According to r2SCAN meta-GGA, Ru4SrCsAs4 (P4/mmm) has a density ρ of 6.91 g/cc, a cohesion energy of 4.55 eV per atom and an electronic density of states at the Fermi level N(EF) of 0.38 per eV per atom.